crystal  space group  system  functional  result
Fr2AgGaF6  Fm-3m  -0.75% biaxial strain in the (111) plane  DFT-PBEsol  volume per atom 17.2 Å^3/atom
WSi5C6  C222  -  GFN1-xTB (tight binding)  bulk modulus K 192 GPa